Calculated properties

Au7Ag in Fm-3m, no. 225, Cu substitutional on Au (next to 2 Ag and 10 Au), 1 in 28 | PET-MAD-S 1.6 (machine-learned potential) | ΔE_sub: 0.09 eV
Bi3SbTe6 in Cm, no. 8 | PBE+D3(BJ) | a: 7.541 Å | lattice constant b: 4.360 Å | lattice parameter c: 20.30 Å
HfSrCO in R3m, no. 160, (11-20) surface plane, 6.9 Å film | HSE06@PBE | conduction band minimum below the vacuum level: 1.76 eV
MoWS2Se2 in P3m1, no. 156, neutral S vacancy (next to 3 Mo), 24-atom cell, from the pure elements | PET-MAD-S 1.6+D3(BJ) (machine-learned potential) | E_form: 3.45 eV
AlGa2P2Sb in P3m1, no. 156, (11-20) surface plane, 8.1 Å film | PET-MAD-S 1.6 (machine-learned potential) | surface energy: 0.67 J/m²
SnPb2S2Se in P3m1, no. 156, (11-20) surface plane, 6.4 Å film | PBE | surface energy: 0.37 J/m²
hcp metallic lead in P6_3/mmc, no. 194, (0001) surface plane, 14.9 Å film | MEAM (force field) | surface energy: 0.35 J/m²; vs experiment: Pb (Fm-3m): mean surface energy 0.56 J/m² (generally measured just below melting point)
W2AlCuO8 in C2/c, no. 15 | PBE | hole effective mass (harmonic mean over directions): 2.928 m_0